1. monoclinic Ga5Al2N5AsP (Cm, monoclinic): vdW-DF (remark: doubtful: it includes the strain energy of another functional's geometry) mixing energy relative to Ga5Al2N5P2 and Ga5Al2N5As2 in the Cm structure 3.581 meV/atom